Computed values

Compound & Case & Functional & Remark & Segregation energy relative to an interstitial site in bulk Al$_{3}$Sc (negative = favourable) [eV] \\
\hline
interstitial H at the Σ5 (310)[001] symmetric tilt grain boundary in L12 Al$_{3}$Sc & minimum-energy interstitial configuration, one solute per 1.06 nm² & r2SCAN & not checked against measurements & -0.74 \\